Simulation summary

the M-YTaO4 (021) surface (against: SiC) was studied in r²SCAN, where its VBM depth below vacuum (semi-local functional) equals 7.17 eV and its EA (semi-local DFT) equals 2.54 eV.

the AgMo2SbO8 (010) surface [C2/m, #12] was studied in r2SCAN+rVV10, where its VBM depth below vacuum (semi-local functional) equals 5.67 eV and its EA (semi-local DFT) equals 4.18 eV.

Within r²SCAN, the PbMgO3 (11-20) surface [R-3, #148] (against: InP) is found to have a VBM depth below vacuum (semi-local functional) of 7.76 eV and an EA (semi-local DFT) of 6.23 eV.

Within r2SCAN+rVV10, the tetragonal SiS2 (110) surface [I-42d, #122] (atoms: as cut) is found to have a VBM depth below vacuum (semi-local functional) of 6.84 eV and an EA (semi-local DFT) of 3.52 eV.

Within r2SCAN+rVV10, the MgHfO3 (11-20) surface [R-3, #148] is found to have a VBM depth below vacuum (semi-local functional) of 7.90 eV and an EA (semi-local DFT) of 2.30 eV.

The (010) surface of orthorhombic ZnSiN2 [Pna21] (atoms: as cut) was studied in r2SCAN+rVV10, where its VBM depth below vacuum (semi-local functional) equals 6.36 eV and its EA (semi-local DFT) equals 2.47 eV.

the ordered AlSb0.125As0.875 (110) surface [F-43m, #216] was studied in r²SCAN, where its VBM depth below vacuum (semi-local functional) equals 5.38 eV and its EA (semi-local DFT) equals 4.00 eV.

the PrBi2O4Cl (100) surface [P4/mmm, #123] (against: CdTe) was studied in r2SCAN+rVV10 (remark: 4f levels left out), where its VBM depth below vacuum (semi-local functional) equals 5.50 eV and its EA (semi-local DFT) equals 3.90 eV.

Within r2SCAN+D3, the (0001) surface of Na2TiBr6 [R-3] is found to have a VBM depth below vacuum (semi-local functional) of 7.31 eV and an EA (semi-local DFT) of 5.53 eV.

Within r2SCAN+rVV10, the KBa4Sb3O (100) surface [I4/mcm, #140] is found to have a VBM depth below vacuum (semi-local functional) of 2.60 eV and an EA (semi-local DFT) of 1.30 eV.

Within r2SCAN+rVV10, the Al4CO4 (100) surface [Cmc2_1, #36] is found to have a VBM depth below vacuum (semi-local functional) of 6.74 eV and an EA (semi-local DFT) of 2.48 eV.

the Rb2SnO2S (010) surface [Cmcm, #63] (against: Si) was studied in r2SCAN+rVV10, where its VBM depth below vacuum (semi-local functional) equals 5.48 eV and its EA (semi-local DFT) equals 2.73 eV.

Within r2SCAN+rVV10, the spinel CoCr2O4 (310) surface [Fd-3m, #227] (remark: from the mean of two faces 0.7 eV apart) is found to have a VBM depth below vacuum (semi-local functional) of 4.85 eV and an EA (semi-local DFT) of 3.21 eV.

the AgIn3As2S2 (114) surface [P-4m2, #115] was studied in r2SCAN+rVV10, where its VBM depth below vacuum (semi-local functional) equals 5.28 eV and its EA (semi-local DFT) equals 5.00 eV.

Within r2SCAN+rVV10, the BaTaO2N (100) surface [P4/mmm, #123] (atoms: as cut) (remark: from the mean of two faces 3.0 eV apart) is found to have a VBM depth below vacuum (semi-local functional) of 3.15 eV and an EA (semi-local DFT) of 2.45 eV.

Within r2SCAN+rVV10, the Sc6IrO12 (0001) surface [R-3, #148] (atoms: as cut) is found to have a VBM depth below vacuum (semi-local functional) of 6.41 eV and an EA (semi-local DFT) of 5.56 eV.

the Ca5Al2Sb6 (010) surface [Pbam, #55] was studied in r2SCAN+rVV10, where its VBM depth below vacuum (semi-local functional) equals 3.02 eV and its EA (semi-local DFT) equals 2.68 eV.

Within r2SCAN+rVV10, the (01-11) surface of Ba3MgTa2O9 [P-3m1] (remark: from the mean of two faces 2.5 eV apart) is found to have a VBM depth below vacuum (semi-local functional) of 5.31 eV and an EA (semi-local DFT) of 1.43 eV.

Within r²SCAN, the (100) surface of Y2Ge2O7 [P43212] is found to have a VBM depth below vacuum (semi-local functional) of 7.94 eV and an EA (semi-local DFT) of 3.24 eV.

the Tl2TeO2F4 (001) surface [C2/m, #12] was studied in r2SCAN+rVV10 (remark: the crystal distorts in a learned potential), where its VBM depth below vacuum (semi-local functional) equals 6.63 eV and its EA (semi-local DFT) equals 3.47 eV.

the MgAl2O4 spinel (100) surface [Fd-3m, #227] (against: GaN) was studied in r²SCAN, where its VBM depth below vacuum (semi-local functional) equals 6.73 eV and its EA (semi-local DFT) equals 0.53 eV.

Within r2SCAN+U, the NiZr(BO3)2 (01-12) surface [R-3, #148] (against: GaAs) (remark: about 1.9 eV less on a face of like energy) is found to have a VBM depth below vacuum (semi-local functional) of 7.98 eV and an EA (semi-local DFT) of 3.99 eV.

the Hf2TiO6 (010) surface [Pbcn, #60] was studied in r²SCAN (remark: about 1.1 eV less on a face of like energy), where its VBM depth below vacuum (semi-local functional) equals 7.74 eV and its EA (semi-local DFT) equals 3.91 eV.

Within r²SCAN, the BaZn2O3 (010) surface [Cmc2_1, #36] (remark: about 1.4 eV less on a face of like energy) is found to have a VBM depth below vacuum (semi-local functional) of 4.81 eV and an EA (semi-local DFT) of 2.45 eV.

the Th3AsN3 (11-20) surface [R3m, #160] was studied in r2SCAN+rVV10 (remark: a learned potential puts a cut that couldn't be used 0.26 J/m² lower), where its VBM depth below vacuum (semi-local functional) equals 3.39 eV and its EA (semi-local DFT) equals 2.15 eV.

the Ba4Bi2O (100) surface [I4mm, #107] (atoms: as cut) was studied in r2SCAN+rVV10, where its VBM depth below vacuum (semi-local functional) equals 3.34 eV and its EA (semi-local DFT) equals 2.48 eV.

Within r²SCAN, the La3YO6 (110) surface [Ia-3, #206] (remark: from the mean of two faces 0.8 eV apart) is found to have a VBM depth below vacuum (semi-local functional) of 4.42 eV and an EA (semi-local DFT) of 0.92 eV.

the Pb3SnTe4 (110) surface [P4/mmm, #123] (atoms: as cut) was studied in r2SCAN+rVV10, where its VBM depth below vacuum (semi-local functional) equals 4.07 eV and its EA (semi-local DFT) equals 3.69 eV.

The (01-12) surface of In2S3 [R-3c] (against: CdTe) was studied in r2SCAN+rVV10, where its VBM depth below vacuum (semi-local functional) equals 6.44 eV and its EA (semi-local DFT) equals 5.36 eV.

the Sr2Ga2O5 (010) surface [Ima2, #46] was studied in r2SCAN+rVV10, where its VBM depth below vacuum (semi-local functional) equals 6.32 eV and its EA (semi-local DFT) equals 3.93 eV.

The (0001) surface of rhombohedral LaOF [R-3m] was studied in r2SCAN+rVV10, where its VBM depth below vacuum (semi-local functional) equals 6.03 eV and its EA (semi-local DFT) equals 1.41 eV.

the monoclinic HfMo2O8 (110) surface [C2/c, #15] was studied in r2SCAN+rVV10, where its VBM depth below vacuum (semi-local functional) equals 9.90 eV and its EA (semi-local DFT) equals 6.59 eV.